r2SCAN gives CeMgCoIn4 (space group P4/mmm) a density of 7.07 g/cm³, an energy above competing phases of 67 meV/atom, a cohesive energy of 3.14 eV/atom and a states at Fermi level of 0.40 per eV per atom.